crystal & symmetry & system & functional & remark & result & lab value \\
\hline
K2PdH2 & I4/mmm & - & DFT (r2SCAN) & - & mean high-frequency relative permittivity 4.986; zero-frequency electronic refractive index (directional average) 2.233 & - \\
LiAg2BiCl6 & R3, no. 146 & - & HLE16 & - & mean high-frequency relative permittivity 3.125; zero-frequency electronic refractive index (directional average) 1.768; refractive index difference ne − no -0.034 & - \\
CsRbSn2O3 & R-3m, no. 166 & - & DFT-PBEsol & doubtful & mean high-frequency relative permittivity 4.997; zero-frequency electronic refractive index (directional average) 2.236 & - \\
Pb2CdS3 & Immm, no. 71 & under biaxial strain of +4.5% in the (001) plane & DFT-PBEsol & doubtful & mean high-frequency relative permittivity 14.17; zero-frequency electronic refractive index (directional average) 3.765 & - \\
Cu3PS4 & Pmn21 & -1% biaxial strain in the (010) plane & DFT-PBEsol & doubtful & mean high-frequency relative permittivity 10.22; zero-frequency electronic refractive index (directional average) 3.197 & - \\
Na2GeBr3Cl & Amm2, no. 38 & - & DFT-PBEsol & - & mean high-frequency relative permittivity 3.577; zero-frequency electronic refractive index (directional average) 1.891 & - \\
KTlSeS & Ima2, no. 46 & +2.25% strain along the [010] axis, no transverse cell relaxation & DFT-PBEsol & doubtful & mean high-frequency relative permittivity 6.802; zero-frequency electronic refractive index (directional average) 2.608 & - \\
Cu2Al2SSe3 & C2, no. 5 & - & DFT-PBEsol & doubtful & mean high-frequency relative permittivity 7.958; zero-frequency electronic refractive index (directional average) 2.821 & - \\
Ba4RhAsBrCl & P2/m, no. 10 & +2% [010] uniaxial strain & DFT-PBEsol & doubtful & mean high-frequency relative permittivity 7.342; zero-frequency electronic refractive index (directional average) 2.710 & - \\
Zn2SnSiO6 & R3, no. 146 & - & HLE16 & - & mean high-frequency relative permittivity 3.467; zero-frequency electronic refractive index (directional average) 1.862; refractive index difference ne − no -0.076 & - \\
K4SeSO6 & P3m1, no. 156 & - & DFT-PBEsol & - & mean high-frequency relative permittivity 2.594; zero-frequency electronic refractive index (directional average) 1.611; refractive index difference ne − no -0.046 & - \\
SeO2 & P41212, no. 92 & - & r²SCAN+D3(BJ)-ATM & - & mean high-frequency relative permittivity 4.564; zero-frequency electronic refractive index (directional average) 2.136; refractive index difference ne − no 0.114 & SeO2 (P42/mbc): refractive index = 1.76 (at 589 nm), size of the birefringence = 0.03 (at 589 nm) \\
Fr2Tl2I3Br & Pm & - & DFT-PBEsol & - & mean high-frequency relative permittivity 4.024; zero-frequency electronic refractive index (directional average) 2.006 & - \\
AgCd2GaSeS3 & Cm, no. 8 & - & DFT (r2SCAN) & - & mean high-frequency relative permittivity 6.098; zero-frequency electronic refractive index (directional average) 2.469 & - \\
InGa4N5 & R3m, no. 160 & - & DFT-PBEsol & doubtful & mean high-frequency relative permittivity 6.908; zero-frequency electronic refractive index (directional average) 2.628 & - \\
CdGaAlSSe3 & P1 & - & DFT (r2SCAN) & - & mean high-frequency relative permittivity 5.711; zero-frequency electronic refractive index (directional average) 2.390 & - \\
Na2Ge2O5 & C2/m & - & r²SCAN+D3(BJ)-ATM & - & mean high-frequency relative permittivity 2.958; zero-frequency electronic refractive index (directional average) 1.720 & - \\
Fr2RbBiH3F3 & Fmm2, no. 42 & - & DFT-PBEsol & - & mean high-frequency relative permittivity 3.315; zero-frequency electronic refractive index (directional average) 1.821 & - \\
YAl2B2N5 & Imm2, no. 44 & - & DFT-PBEsol & doubtful & mean high-frequency relative permittivity 6.617; zero-frequency electronic refractive index (directional average) 2.572 & - \\
BiTaSe4 & I41/a, no. 88 & - & DFT-PBEsol & doubtful & mean high-frequency relative permittivity 21.31; zero-frequency electronic refractive index (directional average) 4.616 & - \\
Na2LaYSe4 & P2/m, no. 10 & - & r²SCAN+D3(BJ) & - & mean high-frequency relative permittivity 5.343; zero-frequency electronic refractive index (directional average) 2.311 & - \\
MgCdSi2As4 & I-4, no. 82 & -1.2% [110] uniaxial strain & DFT-PBEsol & doubtful & mean high-frequency relative permittivity 11.78; zero-frequency electronic refractive index (directional average) 3.432 & - \\
MgCN2 & P63/mmc, no. 194 & +6.75% shear deformation between [1-100] and [0001] & DFT (LDA) & - & mean high-frequency relative permittivity 3.389; zero-frequency electronic refractive index (directional average) 1.841 & - \\
MgIn2Se4 & I-42m, no. 121 & - & DFT-PBEsol & doubtful & mean high-frequency relative permittivity 7.315; zero-frequency electronic refractive index (directional average) 2.705 & - \\
LuIn3O4F4 & P1, no. 1 & - & DFT-PBEsol & - & mean high-frequency relative permittivity 3.766; zero-frequency electronic refractive index (directional average) 1.941 & - \\
Pd2P4S5O7 & P1, no. 1 & - & DFT (r2SCAN) & - & mean high-frequency relative permittivity 4.656; zero-frequency electronic refractive index (directional average) 2.158 & - \\
Lu2NbPO8 & P-42m & - & r²SCAN+D3(BJ) & - & mean high-frequency relative permittivity 4.141; zero-frequency electronic refractive index (directional average) 2.035; refractive index difference ne − no 0.094 & - \\
Ga4P3As & P3m1 & -1% biaxial strain in the (11-20) plane & DFT-PBEsol & doubtful & mean high-frequency relative permittivity 10.84; zero-frequency electronic refractive index (directional average) 3.292 & - \\
CaIn2PbBr6 & R3 & - & DFT-PBEsol & - & mean high-frequency relative permittivity 4.473; zero-frequency electronic refractive index (directional average) 2.115; refractive index difference ne − no -0.050 & - \\
TiGeO4 & I-4m2, no. 119 & under biaxial strain of -3.6% in the (110) plane & r²SCAN+D3(BJ) & - & mean high-frequency relative permittivity 4.846; zero-frequency electronic refractive index (directional average) 2.201 & - \\
CaTlSeCl & R3m, no. 160 & - & DFT (r2SCAN) & - & mean high-frequency relative permittivity 4.724; zero-frequency electronic refractive index (directional average) 2.174; refractive index difference ne − no -0.131 & - \\
zinc-blende BeS & F-43m & at 3 GPa & DFT-PBEsol & - & mean high-frequency relative permittivity 5.438; zero-frequency electronic refractive index (directional average) 2.332; refractive index difference ne − no 0.000 & - \\